compound  space group  method  bulk elastic modulus [GPa]
NbRuIrCu  Pmmm  DFT (PBEsol)  271